DFT results

Crystal	Symmetry	Case	Functional	Calculated band gap E_g [eV]
tetragonal Al4P3As	P-4m2	+1% biaxial strain in the (001) plane	DFT-r2SCAN	1.76
monoclinic tin oxide Sn2O3	C2/m	+2% biaxial strain in the (001) plane, other dimensions held	GW (G0W0 from PBEsol)	2.28
trigonal Te4As3PI4	P3m1	+2.4% uniaxial strain along [1-100]	HLE17	1.06
monoclinic cadmium magnesium zinc telluride CdMgZnTe3	Cm	-	optB88-vdW+U	1.38
Cs2BaCd2Se4	C2/m	-	DFT-PBEsol	1.44
MgLaCu2	R-3m	-	MS-B86bl	0.00
hexagonal tantalum tin lead selenide Ta3SnPb2Se6	P-62m	-	DFT-r2SCAN	0.00
tetragonal Y-Zn-Ga compound YZnGa5	P4/mmm	-	WC	0.00